Computed values

According to DFT-LDA, polar orthorhombic (Pca21) HfO2 with Ca on 3.12% of the cation sites and compensating vacancies on 1.56% of the O sites ((001) film at +1% biaxial strain, one quasi-random Hf31CaO63 cell, uniform polarization reversal with oxygen crossing the cation planes, through Pbcm) (remark: the same calculation in r2SCAN+rVV10 missed its lab check; real films switch at far lower fields) has an intrinsic coercive field for forward switching, from the steepest slope of the energy path of 18.6 MV/cm and an intrinsic coercive field for backward switching, from the steepest slope of the energy path of 18.6 MV/cm.
According to GGA-PBEsol, orthorhombic Pca2₁ Hf0.5Zr0.5O2 ((111) film at +1% biaxial strain, one quasi-random Hf16Zr16O64 cell, uniform polarization reversal through the tetragonal structure) (remark: the same calculation in r2SCAN+rVV10 missed its lab check; real films switch at far lower fields) has an intrinsic coercive field for forward switching, from the steepest slope of the energy path of 13.5 MV/cm and an intrinsic coercive field for backward switching, from the steepest slope of the energy path of 13.3 MV/cm.
According to DFT-LDA, polar orthorhombic HfO2 (space group 29) with cation-site Gd at 12.5% and compensating O vacancies on 3.12% of the O sublattice (stress-free, one quasi-random Hf28Gd4O62 cell, uniform polarization reversal with oxygen crossing the cation planes, through Pbcm) (remark: the same calculation in r2SCAN+rVV10 missed its lab check; real films switch at far lower fields) has an intrinsic coercive field for forward switching, from the steepest slope of the energy path of 22.7 MV/cm and an intrinsic coercive field for backward switching, from the steepest slope of the energy path of 29.6 MV/cm.
At the r2SCAN+rVV10 level, wurtzite-type Al0.75Sc0.25N with yttrium substituted on 2.08% of the cation sites (stress-free, one quasi-random Al35Sc12YN48 cell, uniform polarization reversal through the layered hexagonal structure) (remark: this method missed its lab check; real films switch at far lower fields) shows an intrinsic coercive field for forward switching, from the steepest slope of the energy path of 17.5 MV/cm and an intrinsic coercive field for backward switching, from the steepest slope of the energy path of 16.7 MV/cm.
At the GGA-PBEsol level, wurtzite AlN with Ca on 16.7% of the cation sites and Ta on 8.33% of the cation sites (stress-free, one quasi-random Al36Ca8Ta4N48 cell, uniform polarization reversal through the layered hexagonal structure) (remark: the same calculation in r2SCAN+rVV10 missed its lab check; real films switch at far lower fields) shows an intrinsic coercive field for forward switching, from the steepest slope of the energy path of 20.8 MV/cm and an intrinsic coercive field for backward switching, from the steepest slope of the energy path of 18.5 MV/cm.
At the DFT-LDA level, wurtzite-type GaN with yttrium substituted on 16.7% of the cation sites ((0001) film at -3% biaxial strain, one quasi-random Ga40Y8N48 cell, uniform polarization reversal through the layered hexagonal structure) (remark: the same calculation in r2SCAN+rVV10 missed its lab check; real films switch at far lower fields) shows an intrinsic coercive field for forward switching, from the steepest slope of the energy path of 53.7 MV/cm and an intrinsic coercive field for backward switching, from the steepest slope of the energy path of 52.0 MV/cm.
At the DFT-LDA level, orthorhombic Pca2₁ HfO2 ((111) film at -1% biaxial strain, uniform polarization reversal with oxygen crossing the cation planes, through Pbcm) (remark: the same calculation in r2SCAN+rVV10 missed its lab check; real films switch at far lower fields) shows an intrinsic coercive field for forward switching, from the steepest slope of the energy path of 18.0 MV/cm and an intrinsic coercive field for backward switching, from the steepest slope of the energy path of 18.0 MV/cm.
At the GGA-PBEsol level, ZrO2 (polar orthorhombic, No. 29) doped with Gd and Ta on 12.5% and 12.5% of the cation sites respectively (stress-free, one quasi-random Zr24Gd4Ta4O64 cell, uniform polarization reversal through the tetragonal structure) (remark: the same calculation in r2SCAN+rVV10 missed its lab check; real films switch at far lower fields) shows an intrinsic coercive field for forward switching, from the steepest slope of the energy path of 7.5 MV/cm and an intrinsic coercive field for backward switching, from the steepest slope of the energy path of 8.6 MV/cm.
According to GGA-PBEsol, wurtzite-type GaN with lutetium substituted on 8.33% of the cation sites ((0001) film at +2% biaxial strain, one quasi-random Ga44Lu4N48 cell, uniform polarization reversal through the layered hexagonal structure) (remark: the same calculation in r2SCAN+rVV10 missed its lab check; real films switch at far lower fields) has an intrinsic coercive field for forward switching, from the steepest slope of the energy path of 32.0 MV/cm and an intrinsic coercive field for backward switching, from the steepest slope of the energy path of 32.2 MV/cm.
At the r2SCAN+rVV10 level, wurtzite-type GaN with scandium substituted on 50% of the cation sites ((0001) film at +2% biaxial strain, one quasi-random Ga24Sc24N48 cell, uniform polarization reversal through the layered hexagonal structure) (remark: this method missed its lab check; real films switch at far lower fields) shows an intrinsic coercive field for forward switching, from the steepest slope of the energy path of 10.4 MV/cm and an intrinsic coercive field for backward switching, from the steepest slope of the energy path of 10.2 MV/cm.
According to r2SCAN+rVV10, polar orthorhombic (Pca21) ZrO2 with Gd on 6.25% of the cation sites and compensating vacancies on 1.56% of the O sites ((001) film at 0% biaxial strain, one quasi-random Zr30Gd2O63 cell, uniform polarization reversal through the tetragonal structure) (remark: this method missed its lab check; real films switch at far lower fields) has an intrinsic coercive field for forward switching, from the steepest slope of the energy path of 5.8 MV/cm and an intrinsic coercive field for backward switching, from the steepest slope of the energy path of 4.4 MV/cm.
According to r²SCAN, polar orthorhombic (Pca21) Hf0.5Zr0.5O2 with Ti on 6.25% of the cation sites ((111) film at +1% biaxial strain, one quasi-random Hf15Zr15Ti2O64 cell, uniform polarization reversal with oxygen crossing the cation planes, through Pbcm) (remark: the same calculation in r2SCAN+rVV10 missed its lab check; real films switch at far lower fields) has an intrinsic coercive field for forward switching, from the steepest slope of the energy path of 15.0 MV/cm and an intrinsic coercive field for backward switching, from the steepest slope of the energy path of 15.9 MV/cm.